Calculated properties

r²SCAN predicts that triclinic MnNi<sub>6</sub>Ir<sub>2</sub> intermetallic in P-1 has an average net Bader charge per Mn atom of 0.82 e, an average net Bader charge per Ni atom of 0.06 e and an average net Bader charge per Ir atom of -0.59 e.